First-principles data

With DFT-LDA, we obtain for antipolar orthorhombic (Pbca) ZrO2 with Gd on 6.25% of the cation sites and compensating vacancies on 1.56% of the O sites (clamped to the polar phase's (111) plane at +3% biaxial strain, in its own lowest orientation, one quasi-random Zr30Gd2O63 cell) (remark: not checked against measurements) an E_rel (reference: monoclinic film) of 26.0 meV per formula unit.
With DFT (r2SCAN), we obtain for HfO2 in the tetragonal P42/nmc phase with 6.25% silicon substitution on the cation sublattice (Hf30Si2O64 SQS supercell, one configuration, matched to the polar phase's (001) plane at +3% biaxial strain, own lowest-energy orientation) (remark: the same calculation in r2SCAN+rVV10 missed its lab check; the tetragonal cell is distorted, and is tetragonal only on average) an E_rel (reference: monoclinic film) of 57.4 meV per formula unit.
Calculations on tetragonal (P42/nmc) Hf0.5Zr0.5O2 with Ge on 6.25% of the cation sites (clamped to the polar phase's (111) plane at +3% biaxial strain, in its own lowest orientation, one quasi-random Hf15Zr15Ge2O64 cell) with DFT-LDA (remark: the same calculation in r2SCAN+rVV10 missed its lab check; the tetragonal cell is distorted, and is tetragonal only on average) yield an E_rel (reference: monoclinic film) of 10.7 meV per formula unit.
Calculations on Si-doped polar orthorhombic ZrO2 (Pca2₁) with Si on 6.25% of cation sites (Zr30Si2O64 SQS supercell, one configuration, matched to the polar phase's (001) plane at +3% biaxial strain, own lowest-energy orientation) with HSE06 on r2SCAN+rVV10 geometries (remark: not checked against measurements; the best-oriented polar phase is strongly distorted) yield an E_rel (reference: monoclinic film) of 70.8 meV per formula unit.